Simulation summary

## amorphous InGaZnO4 (cooled at 270 K/ps), O atom (bonded to 1 In and 2 Ga at 1.86 to 2.23 Å), defect-free, quenched sample 3
r2SCAN with semicore states results
remark: such values missed their lab check; a learned potential made the glass
¹⁷O QCC (C_Q): 5.41 MHz